Calculated properties

Si2H6* → SiH3SiH2* + H* on O-precovered, Si-terminated tetragonal MoSi2(112) (7.3 O/nm²), 1.24 nm² cell by rev-vdW-DF2 (remark: this method missed its lab check on clean surfaces' barriers; the surface itself rearranges; the layer rearranges into a lower form than its reference; counts from the reactant's rearranged layer; may include a further rebuilding of the surface; a lower path may have been missed) → Ea,rev (from separately adsorbed products) 0.78 eV
bond scission SiH3CH3* → SiH2CH3* + H* on Ru/Si-terminated CsCl-structure RuSi(110) bearing 3.1 coadsorbed PF3 per nm², 0.97 nm² cell by rev-vdW-DF2 (remark: this method missed its lab check on clean surfaces' barriers) → Ea,rev (from separately adsorbed products) 0.43 eV, ETS − E(gas-phase reactant) -1.05 eV, TS energy shift, covered minus clean surface, gas-referenced 0.24 eV
SiCl4(ads) → SiCl3(ads) + Cl(ads) on NiSi2(111) (Si termination, Si precoverage 13.0 nm⁻²), 1.15 nm² cell by r2SCAN+rVV10//rev-vdW-DF2 (remark: the same calculation in rev-vdW-DF2 missed its lab check on clean surfaces' barriers; the surface itself rearranges; the saddle is mainly another motion than the bond's breaking) → Ea,rev (from separately adsorbed products) 1.65 eV
H2O2(ads) → OOH(ads) + H(ads) on Ir(111) at a CO precoverage of 7.8 nm⁻², 1.03 nm² cell by RPBE//rev-vdW-DF2 (remark: the layer rearranges into a higher form than its reference, and a lower one may exist; an adsorbed state may be short-lived) → Ea,rev (from separately adsorbed products) 0.38 eV
SiH2I2* → SiHI2* + H* elementary reaction on Si-terminated IrSi ((011) facet, axes b < a < c) with an Ir precoverage of 19.1 per nm², 1.57 nm² cell by r2SCAN+rVV10//rev-vdW-DF2 (remark: the same calculation in rev-vdW-DF2 missed its lab check on clean surfaces' barriers; the surface itself rearranges; an adsorbed state may be short-lived; the saddle has no imaginary mode on a rigid slab) → Ea,rev (from separately adsorbed products) 2.27 eV
HCOOH(ads) → HCOO(ads) + H(ads) on Ru(10-15) with 1.2 nm⁻² of preadsorbed 2,3-dimethylbutadiene, 1.69 nm² cell, dmbd: 2,3-dimethylbutadiene by RPBE//rev-vdW-DF2 → Ea,rev (from separately adsorbed products) 1.68 eV
decomposition of surface-bound Si3H8 to surface-bound SiH3SiH2SiH2 and H on Si-terminated MnP-type RhSi(011) (b < a < c) bearing a Cl precoverage of 8.8 per nm², 1.58 nm² cell by RPBE//rev-vdW-DF2 (remark: the barrier may be too low, as DFT didn't follow the whole path) → Ea,rev (from separately adsorbed products) 0.90 eV, ETS − E(gas-phase reactant) 1.01 eV
the reaction SiH2Cl2* → SiH2Cl* + Cl* on Co/Si-terminated CoSi(100) precovered with 2.6 acac per nm², 1.56 nm² cell, acac: acetylacetonate by RPBE//rev-vdW-DF2 (remark: the barrier may be too low, as DFT didn't follow the whole path) → Ea,rev (from separately adsorbed products) 1.52 eV, ETS − E(gas-phase reactant) 1.69 eV
surface reaction Al(CH3)2Cl(ads) → Al(CH3)2(ads) + Cl(ads) on NiAl(110) (Al/Ni termination, Al precoverage 12.8 nm⁻²), 0.94 nm² cell by rev-vdW-DF2 (remark: this method missed its lab check on clean surfaces' barriers; an adsorbed state may be short-lived; the surface itself rearranges; further bonds break past the saddle) → Ea,rev (from separately adsorbed products) 0.12 eV
splitting of surface-bound SiH3Cl into adsorbed SiH3 and one chlorine adatom on the silicon-terminated (110) face of Mo3Si precovered with 5.9 iodine atoms per square nanometer, 1.35 nm² cell by r2SCAN+rVV10//rev-vdW-DF2 (remark: the same calculation in rev-vdW-DF2 missed its lab check on clean surfaces' barriers; an adsorbed state may be short-lived) → Ea,rev (from separately adsorbed products) 0.36 eV
the reaction SiH2Cl2* → SiHCl2* + H* on Ni-terminated δ-Ni2Si(100) (axes b < a < c) precovered with 22.9 Ni per nm², 1.05 nm² cell by r2SCAN+rVV10//rev-vdW-DF2 (remark: the same calculation in rev-vdW-DF2 missed its lab check on clean surfaces' barriers; may include the slab's own magnetism; the saddle is mainly another motion than the bond's breaking) → Ea,rev (from separately adsorbed products) 2.24 eV, ETS − E(gas-phase reactant) -1.06 eV
transfer of one hydrogen atom from AlH(CH3)2* to the surface, leaving Al(CH3)2*, on Al/Sc-terminated Al3Sc(111) with Sc preadsorbed at an areal density of 10.3 nm⁻², 1.16 nm² cell by r2SCAN+rVV10//rev-vdW-DF2 (remark: the same calculation in rev-vdW-DF2 missed its lab check on clean surfaces' barriers; may include the slab's own magnetism; the program warned about an electronic state) → Ea,rev (from separately adsorbed products) 0.78 eV